crystal	symmetry	case	functional	remark	result
hydrogenated amorphous silicon carbonitride (SiCN:H) with 21% H (modelled as Si46N32C26H28)	-	reaction Si-H + HF → Si-F + H2 of one molecule with one Si-H bond, at one 1.47 Å bond picked for a low transition state, with the attacked Si bonded to 1 H, 2 N and 1 C, and the leaving H to 1 Si, in the product	r2SCAN+rVV10	the glass is a bond-switching model	Si(attacked)–F(molecule) distance 1.62 Å
the reaction SiH2Cl2* → SiH2Cl* + Cl* on Si-terminated C54-TiSi2(111)	-	-	RPBE//rev-vdW-DF2	not checked against measurements	surface reaction energy ΔE, each adsorbate in its own cell -0.28 eV
gaseous GaH2(OH2)	-	name: aquadihydridogallium	binary-encounter-Bethe (BEB) theory on Hartree-Fock orbitals with an ωB97M-V threshold	not checked against measurements	total electron-impact ionization cross section at 8 eV 0.208 Å²; total electron-impact ionization cross section at 10 eV 0.632 Å²; total electron-impact ionization cross section at 12 eV 1.12 Å²; total electron-impact ionization cross section at 15 eV 1.97 Å²; total electron-impact ionization cross section at 20 eV 3.27 Å²; total electron-impact ionization cross section at 30 eV 5.02 Å²
HF-treated ZnO(10-10) (wurtzite, bare before treatment, 8.9 molecules adsorbed per nm²)	-	removal of one surface atom as H2O(g), simulation cell with a 1.34 nm² cross-section parallel to the surface	RPBE//r2SCAN+rVV10	not checked against measurements; a rebuilt layer, which a real surface needn't reach; an upper bound	minimum removal energy over the sites sampled, any ligands coming from the surface 0.49 eV
gaseous InH3(PMe3)	-	name: trihydrido(trimethylphosphine)indium	PBE0-D3(BJ)//ωB97X-D3(BJ)	not checked against measurements; the ion is at best metastable	vertical detachment energy (VDE) of the anion as a loosely bound fragment complex 1.45 eV
BCl₃ adsorbed on an isolated graphene sheet	-	coverage 0.77 × 10¹⁴ cm⁻², molecular state	r2SCAN+rVV10	-	distortion energy of the surface on adsorption 0.00 eV; adsorbate deformation energy 0.00 eV; interaction term of the adsorption energy, with adsorbate and surface in their deformed geometries -0.38 eV; non-local van der Waals contribution to the adsorption energy -0.24 eV; change in zero-point vibrational energy on adsorption 0.01 eV; highest harmonic wavenumber of the adsorbate 943 1/cm
β-Si3N4(0001) with 6.0 NH2 and 6.0 NH per nm²	-	C atom (in C2H7AlN; bonded to 2 H, C and Al) of the adsorbed product of the step N-AlEt2* + NH3 → N-AlEt(NH2)* + C2H6 (earlier: AlEt3 monomer binds at N-H and loses Et as C2H6), coverage 0.67 per nm²	PBEsol ΔSCF on r2SCAN+rVV10 geometries	not checked against measurements; the product may have lower forms	C 1s BE shift from C bound to 2 H, C and Al in gas-phase TEAl -1.93 eV
zinc-blende ZnTe	-	W at the Zn position	HSE06	-	zero-phonon line for electron capture in charge state +1 1.22 eV; reorganization energy for electron capture by the q = +1 defect 0.21 eV; ⟨ħω⟩ (e⁻ capture, initial q = +1) 18 meV; lower bound on the Huang–Rhys factor S for electron capture in charge state +1 11.4; classical CC-diagram barrier to nonradiative electron trapping by a defect of charge +1 1.25 eV; photoluminescence peak energy for radiative recombination of a conduction-band electron with the defect in charge state +1 1.01 eV
gas-phase dissociative electron attachment e⁻ + EtCOOH → CH3CHC(O)OH⁻ + H	-	parent molecule: propionic acid	PBE0-D3(BJ)//ωB97X-D3(BJ)	not checked against measurements	thermochemical onset at 0 K 2.39 eV
zinc-blende GaAs	-	arsenic–gallium divacancy, charge +1, spin 1/2, about Cs symmetry, nucleus: Ga with 4 As at 2.44 to 2.48 Å, 2.45 Å from the atom with the most spin, mean of 2 alike	HSE06	sensitive to the k-mesh; the isotropic part lacks core polarization	smallest-magnitude principal value of the ⁶⁹Ga hyperfine tensor -23.3 MHz; ⁶⁹Ga A-tensor eigenvalue of intermediate magnitude -43.3 MHz; ⁶⁹Ga principal hyperfine coupling constant (largest in magnitude) -46.7 MHz
TiGeSb	P4/nmm, #129	crystal structure from r2SCAN	LAK	-	specific Sharvin conductance, (001) plane 0.252 ×10¹⁵ S/m²; specific Sharvin conductance, (100) plane 0.561 ×10¹⁵ S/m²; specific Sharvin conductance, (110) plane 0.483 ×10¹⁵ S/m²; specific Sharvin conductance, (101) plane 0.517 ×10¹⁵ S/m²; specific Sharvin conductance, (111) plane 0.473 ×10¹⁵ S/m²
SrAu₂In₂ intermetallic	Pnma, #62	r2SCAN-optimized geometry with lattice parameters b < a < c	LAK	-	specific Sharvin conductance, (001) plane 0.286 ×10¹⁵ S/m²; specific Sharvin conductance, (100) plane 0.323 ×10¹⁵ S/m²; specific Sharvin conductance, (010) plane 0.444 ×10¹⁵ S/m²; specific Sharvin conductance, (110) plane 0.422 ×10¹⁵ S/m²; specific Sharvin conductance, (101) plane 0.319 ×10¹⁵ S/m²; specific Sharvin conductance, (011) plane 0.431 ×10¹⁵ S/m²
layer of I adatoms on the Si-terminated (112) surface of tetragonal WSi₂	-	1.24 nm² of surface per periodic cell	rev-vdW-DF2	not checked against measurements; the surface itself rearranges	mean formation energy per adsorbate at 5.6 per nm², against I2(g) -1.41 eV; mean formation energy per adsorbate at 6.4 per nm², against I2(g) -1.29 eV; mean formation energy per adsorbate at 7.2 per nm², against I2(g) -1.20 eV; mean formation energy per adsorbate at 8.0 per nm², against I2(g) -1.08 eV; mean formation energy per adsorbate at 8.8 per nm², against I2(g) -0.89 eV; mean formation energy per adsorbate at 9.6 per nm², against I2(g) -0.73 eV
gaseous GeMe3(NEt2)	-	name: (diethylamino)trimethylgermane	binary-encounter-Bethe (BEB) theory on Hartree-Fock orbitals with an ωB97M-V threshold	not checked against measurements	total electron-impact ionization cross section at 8 eV 0.0964 Å²; total electron-impact ionization cross section at 10 eV 0.528 Å²; total electron-impact ionization cross section at 12 eV 1.09 Å²; total electron-impact ionization cross section at 15 eV 2.96 Å²; total electron-impact ionization cross section at 20 eV 8.61 Å²; total electron-impact ionization cross section at 30 eV 16.9 Å²
ZnF₂(110) slab	-	reaction Zn* + F* + HNMe2(g) → Zn(NMe2)* + HF(g) at a top Zn atom (originally bonded to 5 F), simulation cell with a 1.65 nm² cross-section parallel to the surface	HSE06-D3(BJ)//r2SCAN+rVV10	not checked against measurements	reaction energy of the ligand uptake step 1.12 eV
the gas-phase dissociative ionization e⁻ + W(C6H6) → W + C6H6⁺ + 2 e⁻	-	-	r2SCAN-D4//ωB97X-D3(BJ)	not checked against measurements; a ground state's spin is unsure	thermochemical onset at 0 K 10.79 eV